First-principles data

Q: What does BEEF-vdW + harmonic transition-state theory on rescaled rev-vdW-DF2 geometries and vibrations give for H out-diffusion at the Co/Si-terminated CoSi<sub>2</sub>(110) surface (most weakly bound H of a 9.9 atoms/nm² adlayer (8 per cell), others left on the surface, from its most stable site ≤2.15 Å deep to the most stable surface site, no tunneling) (remark: not checked against measurements; rough, as the saddle is mainly a motion of other atoms; the saddle leads to a state with another adatom moved)?
A: The lg(k/s⁻¹) at 200 °C is 11.9, the lg(k/s⁻¹) at 300 °C is 12.2 and the lg(k/s⁻¹) at 400 °C is 12.3.

Task: estimate the RPBE + harmonic transition-state theory on rescaled rev-vdW-DF2 geometries and vibrations result for fluorine in-diffusion at the stepped Ir(211) surface (F_ads → F_sub for the weakest-bound of 4 adatoms per cell (5.5 atoms nm⁻²), minimum-energy sites, subsurface site taken within the first 2.15 Å, coadsorbates staying on the surface) (remark: not checked against measurements; the saddle leads to a state with a displaced host atom).
Answer: lg(k/s⁻¹) at 200 °C -41.0, lg(k/s⁻¹) at 300 °C -31.7 and lg(k/s⁻¹) at 400 °C -25.1

Task: estimate the rev-vdW-DF2 + harmonic transition-state theory result for out-diffusion of H at the ε-TaN(10-11) surface terminated by N (Γ_H = 9.5 nm⁻² (8 atoms per cell), only the most weakly bound adatom moves, most stable site 2.15–4.3 Å deep → most stable site 0–2.15 Å deep, over-the-barrier only (no tunneling)) (remark: not checked against measurements).
Answer: lg(k/s⁻¹) at 200 °C -9.5, lg(k/s⁻¹) at 300 °C -5.5 and lg(k/s⁻¹) at 400 °C -2.7

Task: estimate the BEEF-vdW + harmonic transition-state theory on rescaled rev-vdW-DF2 geometries and vibrations result for H out-diffusion at the Al-terminated γ-TiAl(110) surface (indices of the four-atom cell, 1.5 H atoms/nm², from its most stable site 2.15 to 5 Å deep to that up to 2.15 Å deep, no tunneling) (remark: not checked against measurements).
Answer: lg(k/s⁻¹) at 200 °C 6.4, lg(k/s⁻¹) at 300 °C 7.6 and lg(k/s⁻¹) at 400 °C 8.3

Task: estimate the BEEF-vdW + harmonic transition-state theory on rescaled rev-vdW-DF2 geometries and vibrations result for O diffusion into the Ni/Si-terminated NiSi(010) surface (cell axes with b < a < c, weakest-bound atom of 10.4 O/nm² adsorbed (6 per cell), the other adatoms kept on the surface, from the most stable surface site into the most stable site within the top 2.15 Å) (remark: not checked against measurements; a whole plane shifted sideways, so it may depend on the slab's size).
Answer: lg(k/s⁻¹) at 200 °C -13.0, lg(k/s⁻¹) at 300 °C -8.5 and lg(k/s⁻¹) at 400 °C -5.3

Task: estimate the RPBE + harmonic transition-state theory on rescaled rev-vdW-DF2 geometries and vibrations result for O out-diffusion at the Mo/Si-terminated (110) face of tetragonal MoSi<sub>2</sub> (1.9 O/nm², most stable site at 2.15–4.3 Å depth → most stable site at depth ≤ 2.15 Å) (remark: not checked against measurements).
Answer: lg(k/s⁻¹) at 200 °C 5.0, lg(k/s⁻¹) at 300 °C 6.5 and lg(k/s⁻¹) at 400 °C 7.5

Task: estimate the transition-state theory on r2SCAN+rVV10 result for the reaction Si-Si + HCl → Si-Cl + H-Si of one molecule with one Si-Si bond in amorphous Si<sub>52</sub>N<sub>56</sub>H<sub>16</sub> (a model of Si-rich SiN:H at 13 at.% H concentration) (single representative site, bond length 2.41 Å, nearest neighbors 1 H, 2 N and 1 Si for the attacked Si and 3 N and 1 Si for the leaving Si, whose other bonds lie at 107°, 110° and 111° to the breaking bond) (remark: not checked against measurements; the glass is a bond-switching model; other bonds change too; may be several orders of magnitude too high; no tunnelling or back reaction).
Answer: common logarithm of the rate constant in s⁻¹ at T = 25 °C, given a molecule neighboring the bond 1.8 and log10 of the number of reactions per bond per second at 25 °C when equilibrated with the gas at 1 bar -33.1

Q: What does transition-state theory on r2SCAN+rVV10 give for the reaction Ti-O + H2 → Ti-H + H-O of one molecule with one Ti-O bond in SrTiO<sub>3</sub> (amorphous) (single site picked for low TS energy, d(Ti–O) = 1.98 Å, attacked Ti coordination 5 O, leaving O coordination 3 Ti + 1 Sr, angles to the bond at that O = 96°, 107°, 156°) (remark: not checked against measurements; a learned potential made the glass; other bonds change too; the search is unsure in glasses with a metal; reducing the cations instead may be far more favourable; includes the molecule's move from another atom, where it may react more easily; the attacked bond doesn't fully break; no tunnelling or back reaction)?
A: The common logarithm of the rate constant in s⁻¹ at T = 400 °C, given a molecule neighboring the bond is 10.0 and the common logarithm of the rate constant in s⁻¹ at T = 900 °C, given a molecule neighboring the bond is 11.1.

Task: estimate the r2SCAN+rVV10 + harmonic transition-state theory on rescaled rev-vdW-DF2 geometries and vibrations result for outward O migration at the mixed Si/Ti termination of C54-TiSi<sub>2</sub>(131) (axes a < b < c, the most weakly bound atom of an adsorbed layer of 5.4 O atoms/nm² (4 per cell), with the others left on the surface, from its most stable site 2.15 to 4.3 Å deep to that up to 2.15 Å deep) (remark: not checked against measurements).
Answer: lg(k/s⁻¹) at 200 °C 12.2, lg(k/s⁻¹) at 300 °C 12.3 and lg(k/s⁻¹) at 400 °C 12.4

Q: What does transition-state theory on r2SCAN+rVV10 give for the reaction Si-O + NH3 → Si-NH2 + H-O of one molecule with one Si-O bond in HfSiO<sub>4</sub> (amorphous) (for cleavage of one typical 1.59 Å bond between the Si under attack (bound to 4 O) and the departing O (bound to 1 Si and 1 Hf, bond angle 157°)) (remark: not checked against measurements; a learned potential made the glass; other bonds change too; the search is unsure in glasses with a metal; includes the molecule's move from another atom, where it may react more easily; the attacked bond doesn't fully break; a higher saddle may lie on the way; no tunnelling or back reaction)?
A: The common logarithm of the rate constant in s⁻¹ at T = 400 °C, given a molecule neighboring the bond is -10.9 and the common logarithm of the rate constant in s⁻¹ at T = 900 °C, given a molecule neighboring the bond is -0.8.

Task: estimate the RPBE + harmonic transition-state theory on rescaled rev-vdW-DF2 geometries and vibrations result for near-surface diffusion of atomic B into the Cu(110) slab (1.8 B atoms/nm², from the lowest-energy site within 2.15 Å below the surface to the lowest-energy site at a depth of 2.15–4.3 Å) (remark: not checked against measurements; a host atom moved far off its site).
Answer: lg(k/s⁻¹) at 200 °C 3.7, lg(k/s⁻¹) at 300 °C 5.3 and lg(k/s⁻¹) at 400 °C 6.4

Q: What does transition-state theory on r2SCAN+rVV10 give for the reaction Si-N + CH3OH → Si-OCH3 + H-N of one molecule with one Si-N bond in Si<sub>2</sub>N<sub>2</sub>O (amorphous) (N bound to 3 Si is displaced from Si with 1 O and 3 N ligands, at a single representative 1.75 Å bond forming Si–N–Si angles of 87° and 134°) (remark: not checked against measurements; a learned potential made the glass; other bonds change too; may be several orders of magnitude too high; includes the molecule's move from another atom, where it may react more easily; the attacked bond doesn't fully break; no tunnelling or back reaction)?
A: The common logarithm of the rate constant in s⁻¹ at T = 25 °C, given a molecule neighboring the bond is -44.4.

Task: estimate the BEEF-vdW + harmonic transition-state theory on rescaled rev-vdW-DF2 geometries and vibrations result for S ingress at the Al-terminated (110) face of Al<sub>3</sub>Ta (θ = 1.4 S atoms nm⁻², penetration from the preferred surface site to the preferred site 2.15–5 Å deep) (remark: not checked against measurements; the saddle leads to a state with a displaced host atom).
Answer: lg(k/s⁻¹) at 200 °C -54.8, lg(k/s⁻¹) at 300 °C -43.0 and lg(k/s⁻¹) at 400 °C -34.8

Task: estimate the BEEF-vdW + harmonic transition-state theory on rescaled rev-vdW-DF2 geometries and vibrations result for outward diffusion of O at the stepped Ru(10-15) surface (the most weakly bound atom of an adsorbed layer of 4.9 O atoms/nm² (5 per cell), with the others left on the surface, from its most stable site up to 2.15 Å deep to that on the surface) (remark: not checked against measurements).
Answer: lg(k/s⁻¹) at 200 °C 12.4, lg(k/s⁻¹) at 300 °C 12.5 and lg(k/s⁻¹) at 400 °C 12.5

Q: What does r2SCAN+rVV10 + harmonic transition-state theory on rescaled rev-vdW-DF2 geometries and vibrations give for near-surface diffusion of atomic F into the Rh(110) slab (F coverage 1.6 atoms/nm², from the most stable surface site to the most stable subsurface site up to 2.15 Å deep) (remark: not checked against measurements; the saddle leads to a state with a displaced host atom)?
A: The lg(k/s⁻¹) at 200 °C is -37.6, the lg(k/s⁻¹) at 300 °C is -28.9 and the lg(k/s⁻¹) at 400 °C is -22.7.